Simulation summary

| crystal | space group | case | theory | remark | result |
|---|---|---|---|---|---|
| diamond-cubic C | Fd-3m, cubic | diffusion of carbon-site oxygen via carbon vacancies, q=-1, unpaired electrons: 3 | HSE | The lowest form's or the saddle's largest moves, in the smaller cell and then in HSE06, add up to over 0.8 Å, so HSE06's value is less sure; If the spin changes on the way, to 1 unpaired electrons, the barrier in r2SCAN could be as low as 4.81 eV; If the spin changes on the way, to 1 unpaired electrons, the barrier in HSE06 could be as low as 5.16 eV | migration barrier in all three dimensions 5.48 eV; highest transition-state energy among solute hops 5.48 eV |
| BN | - | Mn migration by the interstitial mechanism, zinc-blende, charge 0, unpaired electrons: 1 | r²SCAN | If the spin changes on the way, to 3 unpaired electrons, the barrier in r2SCAN could be as low as 1.60 eV; If the spin changes on the way, to 3 unpaired electrons, the barrier in HSE06 could be as low as 1.38 eV; this method missed its lab check | migration energy for three-dimensional diffusion 1.93 eV |
| zinc telluride ZnTe | - | phosphorus diffusing interstitially, q=-1 | HSE | The final single points moved r2SCAN's barrier by -0.15 eV, so it depends on the k-points, or on which electronic state a run finds | migration energy barrier E_mig (for transport at least along [1 0 -1]) 0.56 eV |
| GaP | - | C migration by the interstitial mechanism, zinc-blende, charge 0 | r²SCAN | - | migration energy for three-dimensional diffusion 0.81 eV |